{"compound": "gallium monoarsenide (GaAs)", "system": "pair made of a Ga-on-As antisite and a N substitutional on As, +1 charge state, S = 1/2, symmetry close to C1", "method": "r²SCAN on HSE06 geometries", "total spin population on the As atoms [electrons]": 0.40, "total spin population on the Ga atoms [electrons]": 0.59, "total spin population on the N atoms [electrons]": 0.00}